Computed values

Q: What does DFT (r2SCAN) give for orthorhombic NbRu2 (space group Immm)?
A: The total magnetic moment per atom is 0.00 μ_B/atom.

Task: estimate the DFT (r2SCAN) result for orthorhombic KSn2Ge3 (space group Cmcm).
Answer: total magnetic moment per atom 0.00 μ_B/atom

Task: estimate the DFT (r2SCAN) result for Y7Mg13 (space group P4/nmm).
Answer: total magnetic moment per atom 0.00 μ_B/atom

Task: estimate the DFT (r2SCAN) result for monoclinic K2Sn2O3 (space group C2/m).
Answer: total magnetic moment per atom 0.00 μ_B/atom